Computed values

Crystal; Space group; System; Method; Remark; Result
orthorhombic MgOs3B4; Cmcm, orthorhombic; r²SCAN geometry, a < c < b setting; LAK + Boltzmann transport with a constant relaxation time; "the same calculation in r2SCAN missed its lab check on Hall coefficients for a constant mean free path; so anisotropic that a polycrystal's value can lie far from the mean"; "low-field Hall coefficient R0 for H ∥ a at T = 295 K -3.18 ×10⁻¹⁰ m³/C; ordinary low-field Hall coefficient RH for B ∥ b at 295 K (negative for electrons) 1.75 ×10⁻¹⁰ m³/C; ordinary Hall resistivity per unit field ρH/B at 295 K for weak B along c (negative for electron-like conduction) -3.56 ×10⁻¹⁰ m³/C; orientationally averaged weak-field ordinary Hall coefficient at 295 K -1.67 ×10⁻¹⁰ m³/C"
β-Si3N4; P63/m; Y on Si's site, charge +1, spin 1, about Cs symmetry, nucleus: N with 2 Si at 1.68 Å and 1 Y at 2.20 Å, 3.0 Å from the atom with the most spin; r²SCAN on HSE06 geometries; -; "¹⁴N quadrupole coupling constant e²qQ/h 1.56 MHz; N↑ − N↓ in the atom's Voronoi cell 0.037 electrons"
Si28B6P4O75 glass (a borophosphosilicate with Si, B and P in the atomic proportions 14:3:2); -; reaction P-O + HF → P-F + H-O of one molecule with one P-O bond, one typical site, d(P–O) = 1.56 Å, ∠P–O–Si = 151°, attacked P coordination 4 O, leaving O coordination 1 P + 1 Si; PBE0-D3(BJ) on r²SCAN+rVV10 geometries; the glass is a bond-switching model; "calculated band gap at Γ of the host cell before the molecule is added 7.81 eV; calculated Γ–Γ gap of the periodic cell at the reactant-complex geometry 7.81 eV; calculated zone-centre energy gap of the cell at the product geometry 7.80 eV"
oxygen interstitial (O_i) in a-In-Ga-Zn-O with In:Ga:Zn = 1:3:2; -; site forming a peroxide in charge state 0, one O bonded to Ga (1.92 Å) and Zn (2.12 Å), the other to Ga (1.89 Å) and Zn (2.00 Å); HSE06; "a learned potential made the glass; not checked against measurements, and a related check on crystals missed; one site in one model"; (0/2-) level relative to the valence band maximum 1.72 eV